{"formula": "Al5In4Ni6", "sg": "R3, No. 146", "xc": "r²SCAN", "remark": "doubtful: it includes the strain energy of another functional's geometry", "alloy formation enthalpy from the P-3m1 parent compounds Ni2In3 and Ni2Al3 [meV/atom]": 50.51}